DFT results

When Be-Zr co-doped h-BN-like AlN (12.5% Be, 12.5% Zr of cation sites), constrained to be planar (unstressed, disorder represented by a single Al36Be6Zr6N48 quasirandom cell) is calculated with r2SCAN (remark: not checked against measurements), the unit-cell dimension a is 3.311 Å and the lattice constant c is 4.305 Å.
We ran RPBE on oxygen displaced off-center from the silicon lattice site in cobalt disilicide (CoSi2) (Fm-3m, cubic) (remark: not checked against measurements) and found that its formation energy relative to the most stable O site in the extreme Co-rich limit, where a native defect has zero formation energy is 1.29 eV.
When CH3OH(ads) → CH3O(ads) + H(ads) on Ir(211) at a CO precoverage of 9.1 nm⁻² (surface cell area 1.09 nm²) is calculated with harmonic transition-state theory on rev-vdW-DF2 (remark: this method missed its lab check on clean surfaces' barriers; any barrier to entering the layer is left out), the log10 of the probability of reaction per impinging gas molecule at 300 °C, provided the layer does not block it is -4.3.
When an ordered monolayer of the amine C6H7N (R-NH2 → RNH2*, R = phenyl) on bare tetragonal W2N(001), of the β-Mo2N type (3.64 molecules per nm², 2 per cell) is calculated with r²SCAN+rVV10 on rev-vdW-DF2 geometries (remark: not checked against measurements; the uncoated surface has a lower, rebuilt form; a ring has leant over, and binds through its carbons), the per-molecule reaction energy ΔE_r (from the uncoated surface and gaseous reactant, ΔE_r < 0 favorable) is -2.35 eV.
We ran r²SCAN ΔSCF on r²SCAN+rVV10 geometries on a surface F atom (bonded to Al; 0.1 Å below the adsorbate-free surface's top heavy atom; one of 2 alike) beside intact adsorbed CO on F-covered AlN(0001) (3 F per 4 topmost Al) (surface concentration Γ = 1.00 nm⁻²) (remark: its lab check passed, but had no case like this; the slab has an unscreened polarization field; the slab's own field lowers the top's lines by roughly 0.55 eV against the substrate's; a bond of the surface opens) and found that its F 1s core ionization energy (relative to the vacuum level of the surface with no adsorbate, calibrated using one experimental peak) is 690.53 eV.
When an O atom (bonded to 1 In and 3 Zn; 3.41 Å from the defect) at an O vacancy (charge 0; the missing O was bonded to 1 In, 1 Ga and 1 Zn; nearest metals Ga at 1.6 Å, Zn at 1.8 Å, In at 2.5 Å, Zn at 3.2 Å and Ga at 3.3 Å) in a-In–Ga–Zn–O with cation ratio In:Ga:Zn = 1:2:1 is calculated with LAK on r²SCAN geometries (remark: such values missed their lab check; a learned potential made the glass), the nuclear quadrupole coupling constant C_Q of ¹⁷O is 3.13 MHz.
We ran PBEsol on rescaled r²SCAN geometries on a freestanding 0.66 nm (112) film of niobium monophosphide (NbP) (I4_1md, tetragonal) (non-symmetric slab, 6 layers of atoms, niobium-terminated upper face decorated with ordered nitrogen adatoms at an areal density of 3.4 nm⁻²) (remark: functionals differ widely on its moments) and found that its Fermi-level DOS normalized per conductor atom is 0.627 states/(eV atom).
We ran LAK on r²SCAN geometries on an In atom (bonded to 6 O; 3.67 Å from the defect) at an O vacancy (charge 0; the missing O was bonded to 4 In; nearest metals In at 1.7 Å, In at 2.0 Å, In at 2.3 Å, In at 2.7 Å and In at 3.4 Å) in amorphous In2O3 (a-In2O3) (remark: such values missed their lab check, which had only other elements; a learned potential made the glass) and found that its ¹¹⁵In quadrupolar coupling constant C_Q is 130 MHz.
We ran PBEsol on tantalum disilicide (TaSi2) (P6_222, hexagonal) (C40-type, sheared along [01-10] on the (0001) plane, remaining stresses relaxed to zero) and found that its shear stress (true) at 18.7% applied shear strain is 20.5 GPa, its shear stress (true) at 19.8% applied shear strain is 20.5 GPa and its shear stress (true) at 21% applied shear strain is 19.7 GPa.
We ran r²SCAN+rVV10 on orthorhombic Hf0.5Zr0.5O2 (space group Pbca, antipolar) (in-plane lattice fixed to the polar phase's (011) plane at -3% biaxial strain, most stable orientation of this phase, one Hf16Zr16O64 special quasirandom structure) and found that its Bader charge of Hf (average) is 2.72 e, its Bader charge of Zr (average) is 2.69 e and its Bader charge of O (average) is -1.35 e.
We ran PW6B95-D3(BJ)//ωB97X-D3(BJ) on the pre-reaction complex of the gas-phase protolysis NbF5 + CH3SH → Nb(CH3S)F4 + HF (singlet spin state) (remark: not checked against measurements) and found that its enthalpy relative to the separated reactants at 298 K is -68.0 kJ/mol.
We ran transition-state theory on PBEsol on a homoepitaxial Mo adatom at a close-packed step of Mo(110), Co solute atoms sitting in every other site of the step edge (remark: the same calculation in r2SCAN+rVV10 missed its lab check on barriers; the added element's arrangement is assumed; the prefactor is assumed, and may be tenfold off) and found that its jump rate per path over the step edge to the lower terrace at 25 °C is 0.55 s⁻¹, its jump rate per path over the step edge to the lower terrace at 100 °C is 190 s⁻¹, its jump rate per path over the step edge to the lower terrace at 250 °C is 140000 s⁻¹ and its jump rate per path over the step edge to the lower terrace at 400 °C is 5.7e+06 s⁻¹.
We ran r2SCAN on a nearest-neighbor C_O–La_Zr pair in ordered Hf0.5Zr0.5O2 (Pc, monoclinic) (polar orthorhombic phase, Hf and Zr in alternate (001) planes, charge 0, at a 3-fold site of O, C1 symmetry, local vibrational mode: the only one, mainly a stretch of O-C) and found that its fractional contribution of the defect's carbon atom to the kinetic energy of the mode is 0.61 and its modal KE fraction (O neighbour, 1.44 Å from defect C) is 0.37.
When an O atom (bonded to 1 In and 2 Zn; 3.86 Å from the defect) at interstitial H (charge -1; as a hydroxyl; nearest metals Zn at 2.3 Å, In at 2.4 Å, Zn at 2.5 Å, Zn at 2.6 Å and In at 3.1 Å) in a-InZnO (In:Zn = 1:2) is calculated with LAK on r²SCAN geometries (remark: such values missed their lab check; a learned potential made the glass; it may ionize in a larger cell; metals trap two of the electrons, and in HSE06 such forms are almost never as stable as charge +1; includes a lasting rearrangement of the glass), the nuclear quadrupole coupling constant C_Q of ¹⁷O is 3.84 MHz.
We ran rev-vdW-DF2//r²SCAN+rVV10 on the etch step *NH2 + *NH → *N + NH3(g) (NH3 forming from NH2 and a neighbouring NH; once the site has reacted with 3 HF) on bare TiN(100) surface (1.16 nm² surface cell) (remark: not checked against measurements; a higher saddle may lie on the way; the initial surface may have a lower form; the reference surface relaxed to a lower form; the saddle covers only a later part of the step) and found that its E_a is 0.79 eV.
When polar orthorhombic (Pca21) ZrO2 with Ba on 6.25% of the cation sites and Ta on 12.5% of the cation sites (stress-free, one quasi-random Zr26Ta4Ba2O64 cell, uniform polarization reversal through the tetragonal structure) is calculated with r2SCAN (remark: not checked against measurements), the polarization reversal barrier is 27.1 meV per formula unit, the energy of the polarization-reversed state with respect to the starting state, for a fixed dopant arrangement is -17.1 meV per formula unit and the ½ΔP on switching, c-axis component is 48.2 μC cm⁻².
When an extra O atom in amorphous Ru50Ti50 (in one cell, at the highest saddle of the easiest endless path, with nearby atoms Ti 1.91, Ti 1.96, Ti 2.04, Ru 2.13 Å away, without zero-point energy) is calculated with r2SCAN (remark: not checked against measurements; for H in metallic glasses such barriers are mostly above the measured ones; a learned potential made the glass), the per-atom permeation barrier with respect to gaseous triplet O2 is -2.87 eV and the energy barrier to diffusion E_diff is 1.63 eV.
We ran PBEsol on HSE06 geometries on a nearest-neighbor In_Zn–N_O pair in B4 zinc monoxide (charge +1, spin 1/2, about C1 symmetry, nucleus: O with 4 Zn at 1.97 to 1.99 Å, 3.14 Å from the atom with the most spin) and found that its isotropic part of the ¹⁷O hyperfine tensor is -5.35 MHz, its anisotropic part b of the ¹⁷O hyperfine interaction (A∥ = a_iso + 2b) is -6.90 MHz, its ¹⁷O quadrupole coupling constant is 0.33 MHz and its spin density integrated over the atom's Voronoi cell is 0.042 electrons.
When the ligand transfer F* + Ga(CH3)3 → CH3* + GaF(CH3)2, which hands CH3 to a top Hf atom (originally bonded to 6 F) on non-crystalline HfF4 (1.39 nm² surface cell) is calculated with r²SCAN+rVV10 (remark: not checked against measurements; one site of one small amorphous model), the E(most strongly bound state found) − E(separated reactants) is -1.13 eV and the ΔE_reaction, most strongly bound state found to noninteracting products is 2.11 eV.
When the reaction In-O + H2 → In-H + H-O of one molecule with one In-O bond in non-crystalline InGaZnO4 (one typical bond of length 2.18 Å, attacked In linked to 5 O, leaving O linked to 1 Ga, 1 Zn and 1 In making 114° and 126° with the bond) is calculated with r²SCAN+rVV10 (remark: this method missed its lab check on reaction energies; a learned potential made the glass; other bonds change too; the search is unsure in glasses with a metal; reducing the cations instead may be far more favourable), the free energy change of the reaction at 25 °C with every gaseous species at 1 bar is 1.62 eV, the free energy change of the reaction at 400 °C with every gaseous species at 1 bar is 2.12 eV and the free energy change of the reaction at 900 °C with every gaseous species at 1 bar is 2.77 eV.
When Si- and Sn-codoped o-HfO2 (Pca2₁), Si at 3.12% and Sn at 3.12% of the cation sublattice (no applied stress, one quasirandom Hf30SiSnO64 supercell, lowest-energy route found for polarity inversion of 32 f.u., path unconstrained) is calculated with LDA (remark: not checked against measurements), the polarization reversal barrier is 37.8 meV per formula unit.
When a Ti_Y center in bixbyite yttrium(III) oxide (at the Y site with 6 O neighbors (average distance 2.28 Å), spin moment 1 μB in the +2 charge state and 0 μB in the +1 charge state, with the +1 charge state in a metastable structure) is calculated with HSE06 (remark: the host also self-traps holes; such energies were too low in their lab check), the vertical absorption energy for exciting a valence band electron to the defect at charge +2 is 1.77 eV.
We ran rev-vdW-DF2//r²SCAN+rVV10 on the reaction O(surface) + Br2(g) → 2 Br(surface) + 1/2 O2(g) on anatase TiO2(001) following replacement of oxygen by bromine on the bare surface, 7.0 O/nm² removed and 2 Br added per O (1.28 nm² surface cell) (remark: not checked against measurements; a rebuilt layer, which a real surface needn't reach; the starting surface has a lower form) and found that its mean ΔE_rxn from zero up to this coverage is 0.71 eV.
When the gas-phase protolysis TaH3Cp2 + HCl → TaH2Cp2Cl + H2 is calculated with PW6B95-D3(BJ)//ωB97X-D3(BJ) (remark: the same calculation in ωB97M-V missed its lab check on transition metals' reaction enthalpies), the enthalpy of reaction at 298 K is -78.6 kJ/mol.